DFT results

Formula	Symmetry	Method	Remark	Result
Co4P4Se3S	#146	LDA+U	doubtful	directionally averaged hole effective mass (harmonic mean) 0.325 m_e
Ca3STe2	I4/mmm	SCAN+rVV10	-	directionally averaged hole effective mass (harmonic mean) 0.362 m_e
LaCaAsSe	#160	PBEsol	-	directionally averaged hole effective mass (harmonic mean) 0.569 m_e; Hill shear modulus 35.06 GPa; polycrystalline Young's modulus (Hill) 87.29 GPa; elastic constant C11 105.8 GPa; elastic constant C12 31.71 GPa
Ba4N2HCl	#166	r2SCAN+D3(BJ)-ATM	-	directionally averaged hole effective mass (harmonic mean) 1.531 m_e
MgPb3SnS5	R3m	TASK	-	directionally averaged hole effective mass (harmonic mean) 0.223 m_e
Zn4S3Te	#156	r²SCAN	-	directionally averaged hole effective mass (harmonic mean) 0.316 m_e
cadmium mercury zinc sulfide CdHgZn2S4	#156	TASK	-	directionally averaged hole effective mass (harmonic mean) 0.538 m_e
LuGeTe3	#162	rVV10+SOC	doubtful: the gap is so narrow that the bands may be inverted	directionally averaged hole effective mass (harmonic mean) 0.231 m_e
Ag2MgBaTe2F2	#99	PBEsol	doubtful: the gap is so narrow that the bands may be inverted	directionally averaged hole effective mass (harmonic mean) 0.552 m_e
yttrium aluminum indium bromide Y2AlInBr8	#2	LDA	-	directionally averaged hole effective mass (harmonic mean) 0.467 m_e; Hill shear modulus 8.73 GPa; polycrystalline Young's modulus (Hill) 22.42 GPa; Hill-averaged Poisson ratio 0.284
Zn3SnSSe3	#156	r²SCAN	-	directionally averaged hole effective mass (harmonic mean) 0.439 m_e
sodium gallium fluoride Na2GaF5	#123	HISS	doubtful	directionally averaged hole effective mass (harmonic mean) 2.953 m_e
Sr2NaAsO	#123	r2SCAN+rVV10	-	directionally averaged hole effective mass (harmonic mean) 0.223 m_e
Ba2Mg2Bi2O	P63/mmc	PBEsol	-	directionally averaged hole effective mass (harmonic mean) 0.131 m_e; Hill shear modulus 24.15 GPa; polycrystalline Young's modulus (Hill) 60.26 GPa; elastic constant C11 71.15 GPa; elastic constant C12 33.14 GPa
lanthanum yttrium indium sulfide LaY3In4S12	#6	r²SCAN	-	directionally averaged hole effective mass (harmonic mean) 0.635 m_e; maximum phonon frequency at Γ (simulation cell) 328.6 cm⁻¹
BeCN2	#119	PBEsol	doubtful	directionally averaged hole effective mass (harmonic mean) 0.748 m_e
K2Bi2O2SSe	P4mm	rev-vdW-DF2	-	directionally averaged hole effective mass (harmonic mean) 1.030 m_e
Pb4S3Se	#12	r²SCAN	doubtful	directionally averaged hole effective mass (harmonic mean) 0.147 m_e
calcium bismuth oxide Ca4Bi6O13	#38	PBEsol	-	directionally averaged hole effective mass (harmonic mean) 1.125 m_e; Hill shear modulus 28.04 GPa; polycrystalline Young's modulus (Hill) 73.53 GPa; Hill-averaged Poisson ratio 0.311; longitudinal sound velocity v_l (polycrystalline) 3.737 km/s
calcium magnesium germanide CaMgGe	#216	LDA	-	directionally averaged hole effective mass (harmonic mean) 1.073 m_e
magnesium lead mercury sulfide MgPbHg2S4	#8	mTASK	-	directionally averaged hole effective mass (harmonic mean) 0.960 m_e
MgSiO3	#12	LDA	-	directionally averaged hole effective mass (harmonic mean) 2.522 m_e
CaSr3S3O	#38	AM05	-	directionally averaged hole effective mass (harmonic mean) 0.797 m_e; mixing energy relative to Sr3CaO4 and Sr3CaS4 in the Cmmm structure 103.0 meV/atom
CdMgGe2As4	#82	r²SCAN	-	directionally averaged hole effective mass (harmonic mean) 0.138 m_e
Tl2ThSnS4	P2/m	MGGAC	doubtful	directionally averaged hole effective mass (harmonic mean) 0.349 m_e
Ca2MgAl6C6	P-31m	WC	-	directionally averaged hole effective mass (harmonic mean) 0.489 m_e
K2RbNaOI2	#107	PBEsol	doubtful	directionally averaged hole effective mass (harmonic mean) 1.536 m_e
AgAlSiS4	I-4	TASK	-	directionally averaged hole effective mass (harmonic mean) 1.603 m_e
VRuBi	F-43m	r²SCAN	-	directionally averaged hole effective mass (harmonic mean) 0.760 m_e
barium strontium calcium oxide Ba2SrCaO8	#71	PBEsol	doubtful	directionally averaged hole effective mass (harmonic mean) 2.497 m_e
scandium indium yttrium nitride Sc2InYN4	#8	mBEEF	-	directionally averaged hole effective mass (harmonic mean) 0.691 m_e
sodium gold iodide Na3AuI2	#139	WC	-	directionally averaged hole effective mass (harmonic mean) 1.301 m_e